ErCrCoSi2 [No. 129] | PBEsol | density: 7.58 g/cm³ | energy above competing phases: 57 meV/atom | states at Fermi level: 0.43 per eV per atom
Ti4MoGe3 [I4/mcm] | PBEsol+DMFT at 600 K with a fixed double counting, paramagnetic | paramagnet's gap by DMFT: 0.0 eV | mass enhancement by DMFT: 1.20 | electronic heat capacity coefficient γ by DMFT, per formula unit: 12.2 mJ/(mol K²) | largest instantaneous local moment along one axis by DMFT: 1.75 μB | paramagnet's largest lasting local moment along one axis by DMFT: 0.16 μB
HgGaTe2I [No. 8] | r2SCAN+rVV10 | energy of formation: -0.36 eV/atom
InGaS3 [No. 36] | r2SCAN+rVV10 | energy of formation: -0.80 eV/atom
MgZnGa2O5 [No. 1], NM calculation | r2SCAN+U | energy of formation: -2.16 eV/atom
Ba3Sr6La6Al6Re4O35 [No. 71] | HSE06 | calculated least direct gap: 2.66 eV
ErNi2ScO5 [No. 13] | HSE06 | volume: 11.2 Å³/atom
TaNb2O5 [P-1] | r2SCAN | density: 7.08 g/cm³ | energy above competing phases: 2 meV/atom | cohesive energy: 7.10 eV/atom | states at Fermi level: 0.10 per eV per atom